Simulation summary

Within rev-vdW-DF2, the band of the torsion of OH bonded to Si (the higher in wavenumber of 2 such; one mode per cell) at the reacting site after the step Hf-O-H* + InMe3 → Hf-O-InMe2* + CH4 (earlier: HfCl4 binds at O-H and loses Cl as HCl, then H2O replaces the grafted group's Cl with OH, releasing HCl (three times)) on hydroxylated α-cristobalite SiO2(101) (single silanols, 4.9 OH/nm²) (1.6 nm² cell) (remark: such values missed their lab check in r2SCAN+rVV10; the product may have lower forms) is found to have a wave number (harmonic) of 905 cm⁻¹.